{"formula": "Ca2V2O7", "sg": "P41212, no. 92", "xc": "r2SCAN", "shear modulus μ [GPa]": 39, "Young's modulus [GPa]": 101}
{"formula": "ordered Cs0.5K0.5InF3", "sg": "Cm, no. 8", "xc": "r²SCAN+rVV10", "shear modulus μ [GPa]": 12, "Young's modulus [GPa]": 33}
{"formula": "VNi20Sn2B6", "sg": "Fm-3m, no. 225", "xc": "r2SCAN", "shear modulus μ [GPa]": 85, "Young's modulus [GPa]": 226}
{"formula": "RhIrSnTe", "sg": "Pmn21, no. 31", "xc": "r²SCAN+rVV10", "shear modulus μ [GPa]": 53, "Young's modulus [GPa]": 143}
{"formula": "Zr2Ga", "sg": "P63/mmc, no. 194", "xc": "r2SCAN", "shear modulus μ [GPa]": 56, "Young's modulus [GPa]": 145}
{"formula": "PbBiGaHf2Ti3O16", "sg": "P-1, no. 2", "xc": "r²SCAN+rVV10", "shear modulus μ [GPa]": 73, "Young's modulus [GPa]": 192}
{"formula": "Zr6AgAu2", "sg": "Fmmm, no. 69", "xc": "PBEsol", "shear modulus μ [GPa]": 43, "Young's modulus [GPa]": 117}
{"formula": "GeSe", "sg": "P213, no. 198", "xc": "r2SCAN", "shear modulus μ [GPa]": 12.4, "Young's modulus [GPa]": 29.3}
{"formula": "Nb2WRe5N12", "sg": "P321, no. 150", "xc": "PBEsol", "shear modulus μ [GPa]": 154, "Young's modulus [GPa]": 385}
{"formula": "CoPdSn2Te2", "sg": "P21/c, no. 14", "xc": "r2SCAN", "shear modulus μ [GPa]": 41, "Young's modulus [GPa]": 106}
{"formula": "NiHf11O24", "sg": "P-1", "xc": "r²SCAN+U", "shear modulus μ [GPa]": 98, "Young's modulus [GPa]": 257}
{"formula": "Hf6O", "sg": "R-3, no. 148", "xc": "r2SCAN", "shear modulus μ [GPa]": 78, "Young's modulus [GPa]": 197}
{"formula": "ZnSe", "sg": "Pnnm", "xc": "r²SCAN+rVV10", "shear modulus μ [GPa]": 28, "Young's modulus [GPa]": 73, "measured": "ZnSe (F-43m): shear modulus = 28.5 GPa (polycrystal), Young's modulus = 70.3 GPa (polycrystal, CVD material)"}
{"formula": "ThAgPO", "sg": "C2/m", "xc": "r2SCAN", "shear modulus μ [GPa]": 50, "Young's modulus [GPa]": 132}
{"formula": "CuV2O5", "sg": "P-1, no. 2", "xc": "r2SCAN", "shear modulus μ [GPa]": 41, "Young's modulus [GPa]": 112}
{"formula": "Bi3Co3O11", "sg": "Pn-3, no. 201", "xc": "r2SCAN", "shear modulus μ [GPa]": 79, "Young's modulus [GPa]": 205}
{"formula": "La2CoZnB", "sg": "P4/nmm, no. 129", "xc": "r²SCAN+rVV10", "shear modulus μ [GPa]": 42, "Young's modulus [GPa]": 97}
{"formula": "UHf3C4", "sg": "Pm-3m, no. 221", "xc": "r2SCAN", "shear modulus μ [GPa]": 143, "Young's modulus [GPa]": 354}
{"formula": "Y5TaWO12", "sg": "C2, no. 5", "xc": "r2SCAN", "shear modulus μ [GPa]": 76, "Young's modulus [GPa]": 198}
{"formula": "LiRhAl2", "sg": "Cmme, no. 67", "xc": "PBEsol", "shear modulus μ [GPa]": 77, "Young's modulus [GPa]": 191}
{"formula": "KSc5O2", "sg": "P-6m2, no. 187", "xc": "r2SCAN", "shear modulus μ [GPa]": 46, "Young's modulus [GPa]": 114}
{"formula": "gamma-Nb4N3", "sg": "I4/mmm, no. 139", "xc": "r2SCAN", "shear modulus μ [GPa]": 157, "Young's modulus [GPa]": 401}
{"formula": "Ca2BN2H", "sg": "Pnma, no. 62", "xc": "r2SCAN", "shear modulus μ [GPa]": 36, "Young's modulus [GPa]": 93}
{"formula": "ScMn6Sn7", "sg": "R3m, no. 160", "xc": "r2SCAN", "shear modulus μ [GPa]": 25, "Young's modulus [GPa]": 64}